Calculated properties

With r²SCAN, we obtain for Al₇Ir₂Ni₃Pt₂ (P4/mmm, tetragonal) a V/N of 13 Å^3/atom.
Calculations on BePb₃S₄ (I-42m, tetragonal) with r²SCAN yield a density ρ of 5.472 g/cc, a mean NN distance of 2.418 angstrom, an a-axis length of 6.204 angstrom, a lattice constant c of 11.97 angstrom and a mean distance between the lead site and the 4 closest atoms of 2.863 angstrom.
With HSE06, we obtain for AlMgScTe₄ (I-4, tetragonal) (uniaxial [110] strain of +1%, laterally clamped) a calculated minimum direct band gap of 2.486 eV, an E(ε) − E(0) of 0.463 meV per atom and a tension-positive uniaxial stress of 0.447 GPa.
With r²SCAN, we obtain for Fe₅Ti (F-43m, cubic) (remark: doubtful) a formation enthalpy of -0.1 eV/atom.
Calculations on HfS₃Se₃SnZr (Cm, monoclinic) with HSE06+D3(BJ) yield a calculated minimum direct band gap of 1.634 eV and a median optical transition energy of 5.020 eV.
With PBEsol+DMFT, we obtain for AsNi₉Ru₂ (P4/mmm, tetragonal) a maximum long-time d-shell magnetic moment in the paramagnetic phase of 0.477 Bohr magnetons, a maximum short-time (τ = 0) d-shell moment of 1.583 Bohr magnetons and a quasiparticle mass enhancement 1/Z of 1.631.
With CAM-B3LYP, we obtain for CaCs₂Mn₂Te₄ (C2/m, monoclinic) a calculated E_gap of 5.7 eV.
With r²SCAN, we obtain for Pb₆S₅Se₄TeZn₄ (Pm, monoclinic) an effective mass of electrons of 0.23 m0.
With rev-vdW-DF2, we obtain for CO2 (Pa-3) an effective mass of electrons of 0.72 m0.
With SevenNet-l3i5 (machine-learned potential), we obtain for Co₄Fe₄NiPd (P4mm, tetragonal) a lowest zone-centre optic mode frequency (negative when imaginary) of 68.10 1/cm.
With PBEsol, we obtain for Ga₂RhV₅ (P-4m2, tetragonal) a DOS near E_F (about ±0.2 eV) of 0.688 states/eV per atom.
With r2SCAN-L, we obtain for RbB3S5 (P1) (on the lattice of KB3S5) (remark: doubtful) a hole eff. mass (directional harmonic avg.) of 2.857 m0.